DFT results

We ran DFT-PBE on ordered W0.375Mo0.625N (P3m1) (+3% (0001) biaxial strain) (remark: doubtful: the average over energy may be far from the value at the Fermi level itself, and can even change the other way) and found that its DOS within ~0.4 eV of E_F is 0.387 states/eV per atom. When GaAl2Sb3 (P3m1) is calculated with DFT-r2SCAN, the elastic Debye temperature θ_D is 285.9 K. We ran DFT-PBE on rhombohedral Ni3S2 and found that its DOS within ~0.2 eV of E_F is 0.388 states/eV per atom. When YSc2AlN4 (P2/m) is calculated with PET-MAD-S 1.6+D3(BJ) (machine-learned potential), the VRH shear modulus G is 137.7 GPa, the Young's modulus (Voigt–Reuss–Hill average) is 332.6 GPa, the ν (Hill average) is 0.208, the longitudinal acoustic velocity (polycrystalline average) is 8.857 km/s, the transverse wave speed c_T in a polycrystalline solid is 5.379 km/s and the elastic Debye temperature θ_D is 785.7 K. When PbSnSSe (Amm2) (uniaxial strain ∥ [100]: +1.6%, transverse dimensions constant) is calculated with rev-vdW-DF2 (remark: doubtful), the conduction-band effective mass is 0.14 m_0. We ran DFT-PBE on Ga4Al2P5As (Cm) (+1% (001) biaxial strain) and found that its conduction-band effective mass is 0.16 m_0. We ran SevenNet-l3i5 (machine-learned potential) on ordered Sn0.1Si0.9 (I-4m2) and found that its average volume per atom is 21.8 Å³ per atom. When NaLiGa2Te4 (I-42m) is calculated with DFT-PBEsol, the theoretical energy band gap is 0.44 eV. When CrTi2TaC4 (Cmmm) (-2% uniaxial strain along [001]) is calculated with DFT-PBE, the maximum first-shell Cr–neighbour separation r_max is 2.135 angstrom and the mean transverse normal strain is 0.425 %. When Pb3Cu3Sb2WO14 (P321) is calculated with CHGNet 0.3.0 (machine-learned potential), the average volume per atom is 15.5 Å³ per atom. We ran WC on a sheet of InS and found that its lowest optical phonon frequency at Γ (imaginary shown as negative) is 40.62 cm^-1. We ran DFT-PBEsol on In2Fe2CSe (P4mm) (-1.6% (001) biaxial strain) and found that its DOS within ~0.2 eV of E_F is 0.522 states/eV per atom, its strain energy is 6.370 meV atom⁻¹ and its mean in-plane stress σ_∥ (positive = tensile) is -3.591 GPa. We ran DFT-PBEsol on LaY3O6 (R3) and found that its conduction-band effective mass is 0.54 m_0. When AsPS3 (C2/m) (on the lattice of AsPSe3) is calculated with optB88-vdW (remark: without LO-TO splitting), the top zone-centre optical mode is 436 cm^-1. We ran vdW-DF on TiReS2Se2 (P-6m2) and found that its DOS within ~0.2 eV of E_F is 0.685 states/eV per atom, its degree of spin polarisation around E_F is 51.39 % and its maximum spin magnetic moment on a single atom is 0.377 μB. We ran PBE+D3(BJ) on BeF2 (Ibam) and found that its theoretical minimum vertical band gap is 8.390 eV. When TiNbVN3 (Imm2) is calculated with DFT-PBE, the DOS within ~0.2 eV of E_F is 0.553 states/eV per atom, the degree of spin polarisation around E_F is 14.26 % and the maximum spin magnetic moment on a single atom is 0.755 μB. When LaLuAl2O6 (I-42m) (+2% (001) biaxial strain) is calculated with DFT-PBEsol, the conduction-band effective mass is 0.76 m_0. We ran DFT-PBEsol on a freestanding sheet of ordered W0.5Mo0.5O3 (under an in-plane biaxial strain of +1.6%) and found that its out-of-plane distance between the outermost atoms is 6.184 angstrom. When Bi2Sb2S3Se3 (R3m) is calculated with PBE+D3(BJ) (remark: without LO-TO splitting), the top zone-centre optical mode is 258 cm^-1. We ran DFT-PBE on In4As3N (P-43m) (on the lattice of In4P3N) and found that its average nearest-neighbour interatomic distance is 2.351 angstrom and its avg. NN distance at the As site (4 neighbors) is 2.577 angstrom. When Ca3WO6 (R-3) (under 4 GPa) is calculated with DFT-PBEsol, the lowest optical phonon frequency at Γ (imaginary shown as negative) is 100.1 cm^-1, the average high-frequency dielectric constant is 4.072, the polarization-averaged long-wavelength refractive index is 2.018 and the birefringence Δn (n_e − n_o) is -0.048. When PI3 (P63) is calculated with rev-vdW-DF2, the average volume per atom is 38.4 Å³ per atom. When RuNi (R-3m) (-0.75% biaxial strain in the (0001) plane) is calculated with PET-MAD-S 1.6 (machine-learned potential), the average volume per atom is 12.0 Å³ per atom. We ran LAK on AlBNP (P-6m2) (+2% (0001) biaxial strain, out-of-plane dimension fixed) and found that its theoretical minimum vertical band gap is 0.755 eV. When ordered GeSe0.25Te0.75 (C2/m) is calculated with GLLB-SC (remark: doubtful), the orientationally averaged effective hole mass (harmonic average) is 0.041 m_0. When ordered Ga0.5Al0.5As (Cm) (-1% (001) biaxial strain) is calculated with DFT-r2SCAN, the theoretical energy band gap is 1.36 eV. We ran PBEsol+D3 on alpha-cristobalite SiO2 (P41212) (remark: doubtful: it includes the strain energy of another functional's geometry) and found that its total energy with respect to the C2221 structure is -4.63 meV atom⁻¹. When IrCo3 (P-6m2) (+2% (0001) biaxial strain) is calculated with DFT-PBEsol, the DOS within ~0.2 eV of E_F is 1.294 states/eV per atom, the ⟨v_F⟩ is 2.560 10⁵ m/s, the degree of spin polarisation around E_F is -3.64 %, the maximum spin magnetic moment on a single atom is 1.683 μB, the strain energy is 15.54 meV atom⁻¹ and the mean in-plane stress σ_∥ (positive = tensile) is 10.02 GPa. We ran DFT-PBEsol on NbWAl10 (P312) (+1.5% (0001) biaxial strain) and found that its average volume per atom is 15.9 Å³ per atom. We ran DFT-PBE on ZrSi5N8 (Pm) (-1.6% (100) biaxial strain) and found that its maximum first-shell N–neighbour separation r_max is 1.834 angstrom and its strain component in the direction normal to (100) is 1.319 %. When ReSSe (P63mc) (at 4 GPa) is calculated with DFT-r2SCAN (remark: doubtful: the k-mesh, or the interpolation on it, may be too coarse), the DOS within ~0.2 eV of E_F is 0.661 states/eV per atom.